LiTbMgHg₄ [I4̄m2, tetragonal], U: 5, valence: 3; r2SCAN+U, with Tb³⁺ and U = 5 eV; band gap with the 4f electrons by r2SCAN+U 0.00 eV
antiperovskite Eu₃PbO; r2SCAN+U, with Eu²⁺ and U = 5 eV; band gap with the 4f electrons by r2SCAN+U 0.00 eV
Eu₄PBr₅ [C2/m, monoclinic]; r2SCAN+U, with Eu²⁺ and U = 5 eV; band gap with the 4f electrons by r2SCAN+U 1.26 eV
gadolinium copper oxide [Cmce, orthorhombic], U: 5, valence: 3; r2SCAN+U, with Gd³⁺ and U = 5 eV; band gap with the 4f electrons by r2SCAN+U 0.51 eV